Computed values

Task: estimate the r2SCAN on HSE06 geometries result for a tellurium atom occupying an oxygen lattice site in monoclinic zirconium(IV) oxide (charge -1, spin 1/2, on the O site with 3 Zr at a mean 2.09 Å, about C1 symmetry, nucleus: Zr with 7 O at 2.04 to 2.39 Å and 1 Te at 3.41 Å, 4.12 Å from the atom with the most spin) (remark: hardly checked against measurements for such a metal; much of the isotropic part may be the PAW potential's error; the isotropic part is numerically unsure by about 3 MHz; the orbital term is left out, and may be large; the isotropic part lacks core polarization; in a test radical the isotropic part was over 25% off the all-electron value).
Answer: a_iso(⁹¹Zr) 3.76 MHz